Relaxed structures from a DFT study of these cases:
- an O vacancy with added H near the interface of HfO2/SiO2 on Si(001) (model 2)
- an O vacancy near the interface of HfO2/SiO2 on Si(001) (model 2)

They can include metastable forms and reference structures, such as a clean host or a free molecule. Learned potentials proposed many of the starting structures, and made any amorphous part.

A periodic cell (H5Hf33O130Si122, net moment 1 μB), relaxed in r2SCAN:
290
Lattice="10.8885 0 0 0 10.8885 0 -0.2638 -0.329 39.0348" pbc="T T T"
O 7.949 7.982 0.185
O 2.741 8.063 0.242
O 2.661 2.571 0.34
Si 9.02 9.173 0.546
Si 7.35 1.624 0.626
Si 1.65 6.888 0.579
Si 1.569 1.42 0.725
Si 8.969 3.435 0.708
Si 6.836 6.877 0.666
Si 3.843 9.185 0.726
Si 3.742 3.709 0.784
Si 10.775 8.018 1.721
Si 5.459 2.52 1.842
Si 10.766 2.529 1.947
Si 8.024 5.234 1.898
Si 2.668 10.723 2.026
Si 8.089 10.756 2.03
Si 2.615 5.309 2.055
Si 5.365 8.029 2.069
Si 9.459 6.635 3.189
Si 4.088 1.201 3.301
Si 1.203 3.939 3.331
Si 6.69 3.914 3.312
Si 1.215 9.334 3.25
Si 9.514 1.145 3.379
Si 4.018 6.626 3.392
Si 6.695 9.431 3.388
Si 2.658 2.572 4.624
Si 8.11 8 4.619
Si 8.092 2.55 4.652
Si 5.36 5.248 4.719
Si 10.758 5.31 4.67
Si 2.599 8.005 4.652
Si 10.838 10.673 4.716
Si 5.344 10.751 4.753
Si 1.322 1.189 6.011
Si 9.424 3.924 6.031
Si 1.261 6.645 6.028
Si 6.744 6.641 6.011
Si 9.443 9.335 6.05
Si 3.957 9.358 6.044
Si 6.738 1.22 6.057
Si 3.983 3.909 6.061
Si 5.375 2.569 7.416
Si 10.823 2.552 7.356
Si 2.621 5.291 7.396
Si 8.075 5.284 7.396
Si 5.35 7.987 7.369
Si 10.806 7.986 7.41
Si 2.632 10.726 7.416
Si 8.08 10.72 7.396
Si 4.015 1.19 8.748
Si 9.455 1.204 8.736
Si 1.27 3.916 8.745
Si 6.711 9.341 8.739
Si 6.728 3.943 8.784
Si 3.99 6.646 8.767
Si 9.438 6.629 8.76
Si 1.266 9.358 8.774
Si 2.66 2.566 10.081
Si 8.135 2.593 10.121
Si 5.352 5.294 10.139
Si 10.781 5.26 10.111
Si 2.637 8.014 10.149
Si 8.075 7.987 10.113
Si 5.361 10.703 10.094
Si 10.757 10.695 10.109
Si 1.265 1.192 11.37
Si 6.761 1.179 11.391
Si 4.012 3.904 11.485
Si 1.228 6.628 11.462
Si 6.73 6.646 11.505
Si 9.397 9.34 11.513
Si 4.019 9.382 11.511
Si 9.471 3.948 11.564
Si 2.586 -0.109 12.77
Si 0.019 2.526 12.815
Si 5.441 2.503 12.767
Si 2.602 5.278 12.794
Si 8.034 10.747 12.843
Si 8.048 5.3 12.935
Si 10.739 7.948 12.869
Si 5.42 8.043 12.877
Si 9.49 1.188 14.122
Si 3.967 1.261 14.103
Si 4.004 6.632 14.102
Si 1.26 9.367 14.105
Si 6.722 3.819 14.25
Si 1.368 3.861 14.239
Si 6.664 9.492 14.331
Si 9.342 6.696 14.376
Si 4.956 4.906 15.332
Si 3.385 3.127 15.44
Si 10.537 4.934 15.396
Si 2.807 8.175 15.377
Si 10.649 10.546 15.45
Si 8.372 2.66 15.549
Si 4.873 10.551 15.557
Si 8.277 8.473 15.709
O 9.427 3.853 15.915
O 3.87 9.302 15.919
O 9.529 9.479 16.032
H 0.412 0.297 16.627
O 0.441 5.337 16.741
O 2.087 7.467 16.653
H 5.259 5.256 16.75
O 8.041 1.891 16.95
O 5.048 0.41 17.008
O 3.786 2.721 17.011
O 7.55 8.337 17.191
Si 1.185 6.482 17.542
Si 4.641 1.695 17.927
H 8.223 5.546 17.961
O 0.018 7.366 18.221
Si 7.599 1.467 18.454
O 7.553 10.719 18.526
O 6.078 2.081 18.616
O 2.132 5.646 18.564
Si 7.575 9.106 18.627
O 3.884 7.459 19.113
O 3.585 1.502 19.171
O 8.9 8.625 19.433
O 4.19 9.982 19.441
O 6.334 8.525 19.53
O 8.644 2.041 19.558
Si 10.345 7.91 19.622
Si 3.069 6.204 19.74
Si 4.763 8.556 19.913
Si 3.636 0.345 20.27
O 4.178 5.181 20.277
O 0.578 8.785 20.319
O 10.466 3.817 20.587
O 9.961 6.604 20.576
Si 9.645 2.409 20.817
O 6.785 5.804 20.793
O 2.02 6.582 20.947
O 2.223 -0.111 20.973
O 10.728 1.161 21.005
Si 5.418 5.124 21.314
O 4.572 0.709 21.522
O 4.267 8.383 21.468
O 5.567 3.572 21.699
Hf 8.264 6.715 21.72
O 6.981 10.482 21.728
Hf 0.252 5.257 21.841
Hf 1.95 8.528 21.758
Si 1.009 0.559 21.939
O 8.775 2.46 22.196
O 9.119 8.653 22.238
Si 5.699 0.239 22.537
O 6.837 7.978 22.666
Si 7.722 9.378 22.674
O 0.668 10.036 22.716
O 9.203 5.457 22.836
O 5.083 5.775 22.823
O 1.659 1.603 22.94
O 0.571 7.382 23.004
O 0.006 3.732 23.084
O 2.048 5.042 23.15
O 6.104 1.508 23.475
Hf 5.412 3.529 23.639
Hf 4.929 7.731 23.646
O 2.926 8.218 23.564
O 5.41 10.006 23.709
Hf 9.125 3.343 23.936
Hf 1.633 3.212 24.142
Hf 10.365 8.889 24.065
O 8.174 10.092 24.057
O 3.69 2.786 24.325
O 7.207 4.001 24.289
Hf 1.96 6.582 24.497
O 8.949 7.749 25.01
Hf 6.706 0.378 25.236
O -0.114 2.427 25.225
O 3.823 6.543 25.192
O 8.277 1.868 25.279
O 6.154 7.506 25.307
O 0.65 5.24 25.369
O 0.095 10.277 25.441
O 0.659 7.848 25.649
O 5.219 4.341 25.875
O 9.104 4.491 25.935
Hf 9.97 6.352 26.142
O 5.843 1.927 26.163
O 2.064 3.36 26.16
Hf 9.817 0.844 26.296
Hf 3.921 2.681 26.435
Hf 7.181 3.588 26.407
Hf 7.483 8.548 26.494
O 5.731 10.011 26.457
O 8.23 10.472 26.546
Hf 5.168 6.257 26.764
Hf 0.238 3.72 27.039
O 3.313 0.884 27.198
Hf 1.228 9.458 27.177
O 3.103 8.72 27.292
O 6.855 5.224 27.538
O 8.949 7.537 27.513
O 9.733 2.338 27.692
O 0.056 0.059 27.902
O -0.151 5.567 27.883
O 6.231 7.75 27.876
Hf 4.521 10.065 28.148
O 3.818 6.104 28.244
O 7.25 2.786 28.312
O 3.859 3.377 28.343
O 1.121 2.696 28.529
O 0.753 8.062 28.514
O 6.465 10.064 29.105
Hf 2.834 1.717 29.156
Hf 2.729 7.61 29.246
O 2.361 10.221 29.185
Hf 9.926 7.124 29.314
O 4.642 0.825 29.377
Hf 10.483 1.378 29.454
Hf 7.169 4.48 29.531
O 8.608 0.716 29.619
Hf 6.613 1.255 29.566
O 4.418 8.565 29.674
O 8.88 5.43 29.751
Hf 6.369 8.073 29.932
Hf 4.105 4.658 30.005
O 5.902 5.981 30
O 8.512 8.375 30.111
O 5.669 3.156 30.27
O 1.427 1.235 30.521
O 2.691 5.952 30.508
O 2.904 3.164 30.825
O 10.489 10.413 30.794
O 10.464 2.841 31.046
O -0.164 6.442 31.018
O 1.863 8.203 31.054
Hf 1.623 10.173 31.182
Hf 8.511 10.277 31.238
O 7.848 3.801 31.381
O 7.029 1.09 31.503
Hf 9.696 4.714 31.579
O 6.746 9.202 31.683
Hf 1.361 2.699 32.03
O 3.374 10.406 32.047
O 4.932 4.688 32.146
Hf 1.56 6.519 32.246
Hf 6.156 2.843 32.326
O 0.807 4.574 32.484
O 5.415 7.377 32.55
O 1.108 0.707 32.916
O 4.733 1.577 32.927
Si 4.755 5.979 33.141
Si 6.176 8.706 33.128
O 8.852 10.323 33.212
Si 4.188 0.114 33.296
O 9.007 5.391 33.285
O 3.196 6.252 33.351
O 0.592 7.609 33.582
O 5.263 9.872 33.77
O 6.603 3.328 34.178
O 7.403 8.407 34.153
Si 1.656 0.9 34.427
O 1.583 2.6 34.377
O 5.625 5.762 34.476
O 3.141 0.323 34.561
Si 8.548 9.519 34.584
Si 9.251 5.152 34.852
O 10.192 3.813 34.997
Si 0.049 7.647 35.087
Si 6.417 4.547 35.198
O 9.915 8.9 35.218
Si 0.804 3.562 35.52
O 10.058 6.362 35.522
O 0.74 0.387 35.642
O 1.642 4.898 35.745
O 7.888 4.997 35.696
O 7.896 10.384 35.81
O 1.347 7.547 36.096
O 5.499 4.253 36.494
Si 1.94 6.167 36.73
O 0.734 2.661 36.861
O 3.558 6.179 36.915
Si 0.222 1.124 37
O 9.51 1.082 37.093
Si 8.341 -0.029 37.286
Si 4.689 5.181 37.536
O 7.111 0.667 38.107
O 1.157 5.876 38.138
O 8.987 9.64 38.164
O 0.845 0.448 38.321
H 9.082 3.496 38.359
O 5.759 6.055 38.378
O 3.93 4.111 38.456
H 4.21 9.451 38.554

A periodic cell (H5Hf33O130Si122, net moment 1 μB), relaxed in r2SCAN:
290
Lattice="10.8885 0 0 0 10.8885 0 -0.2638 -0.329 39.0348" pbc="T T T"
O 2.728 8.039 0.242
O 7.938 7.96 0.181
O 2.652 2.55 0.335
Si 9.009 9.151 0.545
Si 7.34 1.602 0.629
Si 1.635 6.865 0.581
Si 1.562 1.397 0.719
Si 8.958 3.411 0.713
Si 6.828 6.854 0.67
Si 3.831 9.159 0.728
Si 3.735 3.686 0.778
Si 10.761 7.993 1.723
Si 5.447 2.495 1.843
Si 10.756 2.5 1.946
Si 8.012 5.209 1.902
Si 2.654 10.698 2.024
Si 8.076 10.73 2.03
Si 2.604 5.283 2.051
Si 5.353 8.002 2.072
Si 9.447 6.608 3.192
Si 4.075 1.174 3.301
Si 1.193 3.91 3.33
Si 6.678 3.886 3.314
Si 1.203 9.307 3.251
Si 9.503 1.117 3.38
Si 4.006 6.597 3.393
Si 6.684 9.403 3.391
Si 2.645 2.542 4.625
Si 8.096 7.97 4.621
Si 8.079 2.52 4.653
Si 5.345 5.218 4.721
Si 10.746 5.279 4.671
Si 2.585 7.976 4.652
Si 10.823 10.643 4.718
Si 5.329 10.722 4.754
Si 1.308 1.158 6.012
Si 9.41 3.892 6.032
Si 1.248 6.615 6.03
Si 6.73 6.609 6.013
Si 3.942 9.327 6.045
Si 6.723 1.189 6.059
Si 3.969 3.877 6.063
Si 9.429 9.303 6.052
Si 5.359 2.535 7.418
Si 10.808 2.518 7.356
Si 2.606 5.257 7.397
Si 8.058 5.25 7.398
Si 5.334 7.953 7.368
Si 10.791 7.954 7.412
Si 2.615 10.692 7.416
Si 8.063 10.686 7.396
Si 9.438 1.168 8.736
Si 1.254 3.881 8.744
Si 6.695 9.304 8.739
Si 3.999 1.155 8.75
Si 6.712 3.907 8.788
Si 3.976 6.61 8.767
Si 9.422 6.595 8.761
Si 1.249 9.325 8.777
Si 2.642 2.53 10.079
Si 8.119 2.553 10.12
Si 10.763 5.221 10.108
Si 5.333 5.257 10.142
Si 2.622 7.978 10.143
Si 8.057 7.95 10.111
Si 5.344 10.665 10.092
Si 10.736 10.66 10.112
Si 6.746 1.137 11.391
Si 1.241 1.161 11.371
Si 3.991 3.863 11.486
Si 1.211 6.591 11.453
Si 6.715 6.608 11.506
Si 4.001 9.344 11.508
Si 9.374 9.302 11.515
Si 9.453 3.907 11.562
Si -0.004 2.493 12.822
Si 5.423 2.46 12.759
Si 2.577 5.238 12.786
Si 2.561 10.739 12.758
Si 8.011 10.704 12.85
Si 8.034 5.255 12.931
Si 10.721 7.905 12.858
Si 5.402 8.005 12.873
Si 9.47 1.145 14.128
Si 3.944 1.215 14.086
Si 3.985 6.587 14.087
Si 1.235 9.324 14.093
Si 1.346 3.831 14.248
Si 6.706 3.774 14.245
Si 6.645 9.441 14.341
Si 9.34 6.642 14.369
Si 4.935 4.86 15.319
Si 3.358 3.087 15.414
Si 10.521 4.89 15.434
Si 2.778 8.12 15.353
Si 10.624 10.492 15.448
Si 4.832 10.496 15.538
Si 8.35 2.619 15.552
Si 8.27 8.398 15.695
O 9.404 3.808 15.949
O 3.836 9.244 15.912
O 9.502 9.427 16.033
H 0.388 0.235 16.63
O 2.047 7.396 16.618
H 5.231 5.209 16.739
O 0.377 5.283 16.822
O 4.968 0.368 16.987
O 8.016 1.86 16.967
O 3.721 2.689 16.998
O 7.578 8.185 17.189
Si 1.165 6.452 17.561
Si 4.566 1.651 17.902
O 0.022 7.357 18.253
Si 7.503 1.342 18.412
O 7.47 10.602 18.412
O 6.012 1.999 18.598
O 2.122 5.649 18.602
Si 7.57 9.001 18.596
O 3.861 7.494 19.109
O 3.524 1.487 19.165
O 8.903 8.609 19.437
H 10.094 3.927 19.501
O 6.337 8.451 19.522
O 4.242 10.003 19.452
O 8.507 1.812 19.608
Si 10.35 7.901 19.655
Si 3.081 6.224 19.752
Si 4.775 8.557 19.915
Si 3.641 0.347 20.274
O 4.217 5.218 20.264
O 10.122 3.711 20.44
O 0.577 8.78 20.357
O 9.986 6.586 20.615
O 6.831 5.782 20.802
Si 9.472 2.216 20.856
O 2.225 -0.119 20.972
O 10.697 1.129 21.026
O 2.105 6.654 20.993
Si 5.442 5.137 21.314
O 4.571 0.721 21.527
O 4.297 8.413 21.478
O 5.569 3.581 21.693
O 6.986 10.472 21.705
Hf 8.284 6.683 21.774
Hf 1.993 8.572 21.773
Si 1.016 0.561 21.946
Hf 0.391 5.433 21.979
O 9.143 8.645 22.239
O 8.726 2.373 22.269
Si 5.711 0.234 22.524
O 6.862 7.982 22.676
Si 7.747 9.382 22.658
O 0.676 10.055 22.733
O 5.109 5.794 22.82
O 1.696 1.6 22.923
O 0.067 3.686 22.887
O 9.185 5.44 22.929
O 0.606 7.415 23.024
O 2.102 5.106 23.221
O 6.12 1.507 23.455
Hf 5.434 3.517 23.631
O 2.952 8.243 23.586
Hf 4.957 7.741 23.651
O 5.438 10.008 23.705
Hf 9.19 3.427 23.913
O 8.219 10.131 24.018
Hf 1.649 3.236 24.091
Hf 10.367 8.929 24.075
O 3.694 2.792 24.303
O 7.228 3.994 24.27
Hf 1.986 6.643 24.57
O 8.95 7.792 25.02
Hf 6.737 0.403 25.217
O -0.105 2.492 25.167
O 3.853 6.57 25.212
O 8.294 1.903 25.275
O 0.612 5.275 25.333
O 6.18 7.521 25.317
O 0.119 10.32 25.434
O 0.656 7.886 25.673
O 5.234 4.353 25.86
O 9.107 4.511 25.929
O 5.843 1.942 26.125
O 2.074 3.412 26.12
Hf 9.951 6.378 26.137
Hf 9.829 0.883 26.271
Hf 3.92 2.697 26.415
Hf 7.193 3.594 26.383
O 5.758 10.036 26.45
Hf 7.48 8.578 26.515
O 8.258 10.496 26.523
Hf 5.195 6.264 26.773
Hf 0.255 3.76 27.018
O 3.308 0.901 27.174
Hf 1.24 9.498 27.189
O 3.11 8.732 27.286
O 6.88 5.236 27.524
O 8.943 7.555 27.524
O 9.751 2.375 27.665
O 0.055 0.094 27.892
O -0.133 5.598 27.867
O 6.224 7.77 27.886
Hf 4.535 10.072 28.135
O 3.824 6.114 28.236
O 7.254 2.792 28.292
O 3.867 3.389 28.325
O 1.137 2.723 28.503
O 0.758 8.093 28.519
Hf 2.837 1.728 29.137
O 6.476 10.072 29.096
Hf 2.734 7.619 29.239
O 2.363 10.25 29.163
O 4.651 0.838 29.348
Hf 9.932 7.148 29.315
Hf 10.485 1.409 29.437
Hf 7.183 4.489 29.515
O 8.617 0.736 29.602
Hf 6.621 1.268 29.551
O 8.894 5.444 29.738
O 4.418 8.582 29.671
Hf 6.365 8.082 29.949
Hf 4.112 4.665 29.992
O 5.91 5.987 29.984
O 8.51 8.385 30.12
O 5.678 3.166 30.254
O 1.425 1.255 30.502
O 2.696 5.962 30.497
O 2.913 3.172 30.812
O 10.492 10.429 30.78
O 10.47 2.863 31.033
O -0.16 6.464 31.017
O 1.873 8.222 31.047
Hf 1.623 10.193 31.167
Hf 8.516 10.299 31.232
O 7.857 3.816 31.367
O 7.043 1.107 31.489
Hf 9.702 4.733 31.573
O 6.742 9.239 31.676
Hf 1.367 2.714 32.018
O 3.378 10.433 32.024
O 4.938 4.697 32.13
Hf 1.569 6.536 32.24
Hf 6.165 2.856 32.314
O 0.818 4.59 32.472
O 5.444 7.384 32.509
O 1.109 0.718 32.897
O 4.753 1.581 32.921
Si 4.771 5.994 33.118
Si 6.181 8.719 33.115
O 8.856 10.334 33.205
Si 4.19 0.124 33.284
O 9.008 5.402 33.279
O 3.215 6.281 33.33
O 0.603 7.613 33.584
O 5.248 9.866 33.761
O 7.407 8.415 34.136
O 6.608 3.348 34.161
Si 1.651 0.908 34.413
O 1.576 2.607 34.364
O 3.139 0.335 34.543
O 5.637 5.784 34.455
Si 8.552 9.525 34.577
Si 9.249 5.159 34.847
O 10.187 3.818 34.987
Si 0.053 7.65 35.088
Si 6.415 4.564 35.185
O 9.919 8.904 35.208
Si 0.797 3.563 35.515
O 10.057 6.367 35.517
O 0.737 0.389 35.624
O 1.635 4.898 35.738
O 7.885 5.008 35.69
O 7.894 10.378 35.806
O 1.345 7.545 36.101
O 5.485 4.259 36.469
Si 1.932 6.16 36.736
O 0.725 2.655 36.849
O 3.548 6.168 36.924
Si 0.219 1.115 36.99
O 9.508 1.066 37.088
Si 8.337 -0.044 37.287
Si 4.68 5.165 37.535
O 7.106 0.651 38.106
O 1.141 5.86 38.136
O 8.977 9.62 38.162
O 0.847 0.434 38.306
H 9.069 3.471 38.362
O 3.93 4.08 38.444
O 5.753 6.03 38.38
H 4.2 9.423 38.556

A periodic cell (H5Hf33O130Si122, net moment 1 μB), relaxed in r2SCAN:
290
Lattice="10.8885 0 0 0 10.8885 0 -0.2638 -0.329 39.0348" pbc="T T T"
O 7.942 7.986 0.184
O 2.735 8.061 0.237
O 2.654 2.574 0.337
Si 7.344 1.627 0.642
Si 1.643 6.89 0.593
Si 9.015 9.173 0.56
Si 1.566 1.424 0.741
Si 8.963 3.436 0.726
Si 6.834 6.88 0.682
Si 3.834 9.184 0.738
Si 3.738 3.708 0.794
Si 10.768 8.019 1.736
Si 5.452 2.521 1.857
Si 8.019 5.237 1.913
Si 10.762 2.529 1.963
Si 2.662 10.723 2.039
Si 8.083 10.756 2.042
Si 2.612 5.309 2.064
Si 5.358 8.03 2.081
Si 9.454 6.636 3.206
Si 4.082 1.201 3.316
Si 1.2 3.94 3.345
Si 6.684 3.915 3.328
Si 1.209 9.336 3.266
Si 9.508 1.145 3.394
Si 4.013 6.626 3.405
Si 6.689 9.431 3.402
Si 2.654 2.573 4.638
Si 8.104 8.001 4.634
Si 8.087 2.551 4.666
Si 5.353 5.249 4.734
Si 10.754 5.31 4.685
Si 2.594 8.006 4.666
Si 10.831 10.674 4.732
Si 5.339 10.751 4.768
Si 1.316 1.192 6.026
Si 9.416 3.924 6.046
Si 1.255 6.647 6.043
Si 6.737 6.643 6.026
Si 6.732 1.222 6.072
Si 3.977 3.909 6.077
Si 9.436 9.336 6.066
Si 3.95 9.359 6.059
Si 5.369 2.57 7.428
Si 10.817 2.554 7.369
Si 2.615 5.291 7.41
Si 8.068 5.285 7.409
Si 5.342 7.987 7.382
Si 10.799 7.987 7.422
Si 2.625 10.727 7.428
Si 8.073 10.721 7.409
Si 9.449 1.204 8.749
Si 4.01 1.191 8.76
Si 1.263 3.919 8.759
Si 6.72 3.944 8.798
Si 3.982 6.646 8.781
Si 9.432 6.63 8.771
Si 6.705 9.339 8.75
Si 1.261 9.357 8.784
Si 2.657 2.571 10.084
Si 8.132 2.596 10.125
Si 5.338 5.289 10.149
Si 10.776 5.265 10.118
Si 8.069 7.988 10.114
Si 5.352 10.7 10.097
Si 10.748 10.691 10.116
Si 2.632 8.019 10.152
Si 1.262 1.193 11.366
Si 6.754 1.18 11.386
Si 3.995 3.904 11.5
Si 1.218 6.639 11.467
Si 6.72 6.65 11.503
Si 9.387 9.335 11.521
Si 4.009 9.385 11.519
Si 9.464 3.954 11.568
Si 5.425 2.494 12.749
Si 0.02 2.536 12.794
Si 2.588 5.282 12.788
Si 8.021 10.743 12.825
Si 2.576 10.778 12.764
Si 8.044 5.305 12.921
Si 5.408 8.044 12.867
Si 10.727 7.95 12.868
Si 9.495 1.18 14.085
Si 3.956 1.257 14.097
Si 3.992 6.637 14.095
Si 1.251 9.367 14.104
Si 6.705 3.823 14.216
Si 1.367 3.856 14.231
Si 6.655 9.489 14.32
Si 9.338 6.688 14.376
Si 4.944 4.903 15.313
Si 3.372 3.134 15.397
Si 10.52 4.91 15.389
Si 2.805 8.182 15.364
Si 10.636 10.548 15.433
Si 8.368 2.671 15.458
Si 4.862 10.537 15.531
Si 8.282 8.476 15.677
O 9.415 3.827 15.971
O 3.854 9.306 15.959
O 9.51 9.5 16.058
H 0.388 0.313 16.614
O 2.084 7.448 16.642
H 5.276 5.254 16.728
O 0.399 5.318 16.764
O 8.023 1.878 16.898
O 5.084 0.409 17.001
O 3.752 2.716 16.998
O 7.558 8.335 17.189
Si 1.185 6.463 17.517
Si 4.601 1.688 17.886
O 0.039 7.354 18.24
Si 7.501 1.398 18.317
O 6.057 2.064 18.622
O 2.132 5.631 18.559
Si 7.588 9.065 18.622
O 7.603 10.709 18.597
H 9.149 2.858 18.788
O 3.87 7.472 19.111
O 3.577 1.501 19.166
O 8.757 2.193 19.387
O 4.211 9.988 19.439
O 6.339 8.516 19.534
O 8.9 8.592 19.456
Si 10.361 7.897 19.625
Si 3.073 6.197 19.718
Si 4.766 8.555 19.905
Si 3.648 0.348 20.26
O 4.203 5.203 20.273
O 0.579 8.784 20.339
O 10.489 3.853 20.534
O 9.981 6.596 20.599
O 6.82 5.789 20.82
Si 9.757 2.472 20.935
O 2.031 6.57 20.945
O 2.236 -0.114 20.97
O -0.142 1.173 21.042
Si 5.429 5.133 21.32
O 4.579 0.711 21.519
O 4.271 8.386 21.465
O 5.564 3.579 21.703
Hf 8.288 6.716 21.747
Hf 1.972 8.515 21.749
O 6.994 10.484 21.72
Hf 0.295 5.308 21.879
Si 1.049 0.543 21.963
O 8.735 2.49 22.166
O 9.136 8.653 22.242
Si 5.709 0.237 22.529
O 6.854 7.984 22.674
Si 7.74 9.386 22.672
O 0.69 10.026 22.724
O 5.092 5.788 22.825
O 9.25 5.463 22.872
O 1.692 1.589 22.958
O 0.026 3.67 23.002
O 0.581 7.364 22.999
O 2.046 5.051 23.158
O 6.117 1.508 23.462
Hf 5.423 3.517 23.642
O 2.933 8.216 23.565
Hf 4.941 7.733 23.651
O 5.427 10.007 23.705
Hf 9.155 3.381 23.962
O 8.207 10.119 24.038
Hf 1.644 3.22 24.139
Hf 10.371 8.896 24.077
O 3.69 2.794 24.321
O 7.222 4.003 24.272
Hf 1.969 6.597 24.518
O 8.948 7.767 25.014
Hf 6.72 0.38 25.227
O -0.108 2.449 25.211
O 3.832 6.546 25.196
O 8.292 1.881 25.262
O 0.631 5.236 25.334
O 6.161 7.515 25.317
O 0.107 10.284 25.448
O 0.662 7.847 25.647
O 5.229 4.344 25.869
O 9.105 4.499 25.914
O 5.847 1.935 26.133
Hf 9.971 6.367 26.141
O 2.072 3.382 26.154
Hf 9.823 0.852 26.296
Hf 3.923 2.679 26.439
Hf 7.181 3.594 26.404
Hf 7.473 8.557 26.522
O 5.741 10.022 26.455
O 8.238 10.483 26.538
Hf 5.176 6.258 26.775
Hf 0.247 3.731 27.042
O 3.31 0.885 27.185
Hf 1.246 9.486 27.203
O 3.111 8.715 27.294
O 6.87 5.232 27.529
O 8.947 7.538 27.517
O 9.736 2.356 27.682
O 0.055 0.08 27.903
O -0.138 5.576 27.869
O 6.217 7.757 27.891
O 3.817 6.097 28.239
Hf 4.529 10.057 28.152
O 7.243 2.787 28.298
O 3.864 3.372 28.34
O 1.127 2.702 28.526
O 0.751 8.074 28.513
O 6.465 10.059 29.105
Hf 2.833 1.71 29.158
Hf 2.726 7.601 29.246
O 2.354 10.238 29.167
Hf 9.92 7.139 29.325
O 4.644 0.824 29.365
Hf 10.479 1.391 29.462
Hf 7.176 4.48 29.53
O 8.609 0.722 29.605
Hf 6.616 1.257 29.564
O 8.889 5.433 29.74
O 4.409 8.565 29.681
Hf 4.106 4.649 30.01
O 5.903 5.974 29.991
Hf 6.357 8.071 29.967
O 8.502 8.372 30.123
O 5.676 3.152 30.265
O 1.424 1.238 30.522
O 2.69 5.948 30.501
O 2.91 3.155 30.825
O 10.485 10.423 30.787
O -0.16 6.453 31.016
O 1.864 8.211 31.045
O 10.464 2.843 31.052
Hf 1.615 10.18 31.193
Hf 8.508 10.297 31.252
O 7.854 3.807 31.372
O 7.048 1.098 31.498
Hf 9.703 4.724 31.581
O 6.739 9.238 31.683
Hf 1.362 2.701 32.04
O 3.375 10.418 32.033
O 4.934 4.686 32.135
Hf 6.163 2.848 32.331
Hf 1.565 6.53 32.252
O 0.818 4.583 32.472
O 5.461 7.373 32.496
O 1.107 0.704 32.916
O 4.758 1.563 32.92
Si 4.777 5.99 33.119
Si 6.185 8.709 33.124
O 8.85 10.337 33.216
Si 4.188 0.111 33.294
O 9.009 5.401 33.276
O 3.223 6.289 33.322
O 0.603 7.619 33.581
O 5.242 9.847 33.767
O 7.413 8.414 34.141
O 6.598 3.348 34.172
Si 1.652 0.905 34.433
O 1.578 2.606 34.365
O 3.142 0.332 34.55
O 5.646 5.786 34.451
Si 8.551 9.53 34.596
Si 9.254 5.161 34.848
O 10.197 3.824 34.977
Si 0.059 7.657 35.092
Si 6.414 4.567 35.199
O 9.926 8.912 35.207
Si 0.803 3.571 35.523
O 10.057 6.375 35.508
O 0.746 0.391 35.646
O 1.638 4.909 35.74
O 7.891 5.007 35.687
O 7.891 10.381 35.818
O 1.353 7.55 36.094
O 5.486 4.275 36.478
Si 1.94 6.17 36.748
O 0.729 2.664 36.852
O 3.557 6.179 36.919
Si 0.218 1.126 37.011
O 9.507 1.079 37.075
Si 8.337 -0.028 37.303
Si 4.686 5.183 37.553
O 7.109 0.674 38.112
O 1.147 5.88 38.142
O 8.985 9.639 38.169
O 0.841 0.455 38.327
H 9.074 3.491 38.372
O 5.763 6.051 38.384
O 3.931 4.1 38.454
H 4.201 9.45 38.565
